Q: What does HSE06 hybrid DFT give for Rb3Y2ScSe6 [C2/m]?
A: The calculated electronic band gap is 2.60 eV.

Q: What does HSE06 hybrid DFT give for BaNi3Ge2 [C2/m]?
A: The calculated electronic band gap is 0.00 eV.

Task: estimate the HSE06 hybrid DFT result for Cs2NdGdS4 [P-3m1] (remark: 4f levels left out).
Answer: calculated electronic band gap 3.06 eV

Task: estimate the HSE06 hybrid DFT result for C18H14Cl2N2Pd [C2/c].
Answer: calculated electronic band gap 3.59 eV

Q: What does HSE06 hybrid DFT give for beta-TiBr3?
A: The calculated electronic band gap is 2.39 eV.

Task: estimate the r2SCAN meta-GGA result for Mg3TeO6 [R3].
Answer: calculated electronic band gap 3.94 eV

Task: estimate the r2SCAN meta-GGA result for SrPb2Br6·5H2O [C2/c].
Answer: calculated electronic band gap 4.03 eV

Q: What does HSE06 hybrid DFT give for YSiBO5 [P3121]?
A: The calculated electronic band gap is 6.74 eV.

Task: estimate the HSE06 hybrid DFT result for PdSbAs [P213].
Answer: calculated electronic band gap 0.00 eV

Task: estimate the r2SCAN+rVV10 result for C11H15NO7S2V [P-1].
Answer: calculated electronic band gap 1.71 eV

Q: What does r2SCAN+rVV10 give for In2SnI2Br2 [C2/m]?
A: The calculated electronic band gap is 1.38 eV.

Task: estimate the HSE06 hybrid DFT result for Gd3CI3 [P21/m].
Answer: calculated electronic band gap 0.24 eV

Q: What does HSE06 hybrid DFT give for SrTaSbO6 [P-31c]?
A: The calculated electronic band gap is 4.86 eV.

Q: What does HSE06 hybrid DFT give for KSc(SO4)2 [C2/m]?
A: The calculated electronic band gap is 6.49 eV.

Task: estimate the HSE06 hybrid DFT result for CdInCrS4 [Imma].
Answer: calculated electronic band gap 2.40 eV

Task: estimate the HSE06 hybrid DFT result for K3Ag2NiCl9 [P-3m1].
Answer: calculated electronic band gap 0.00 eV

Task: estimate the HSE06 hybrid DFT result for Cs3PaF8 [I4/mmm].
Answer: calculated electronic band gap 6.75 eV

Q: What does r2SCAN meta-GGA give for SrZn2InGe [I4mm]?
A: The calculated electronic band gap is 0.00 eV.

Q: What does HSE06 hybrid DFT give for Rb2NaZn2H5C4O14 [P21/c]?
A: The calculated electronic band gap is 6.33 eV.

Q: What does HSE06 hybrid DFT give for CrN6H18I7 [C2/m]?
A: The calculated electronic band gap is 2.35 eV.

Task: estimate the r2SCAN meta-GGA result for TaMn2Pt9 [P4/mmm].
Answer: calculated electronic band gap 0.00 eV

Task: estimate the r2SCAN+rVV10 result for Pb2(C2O4)Br2 [C2/m].
Answer: calculated electronic band gap 2.95 eV

Task: estimate the r2SCAN meta-GGA result for Zr9Co2P4 [P4/mbm].
Answer: calculated electronic band gap 0.00 eV

Q: What does r2SCAN+rVV10 give for C10H10CoI [Cmcm]?
A: The calculated electronic band gap is 1.82 eV.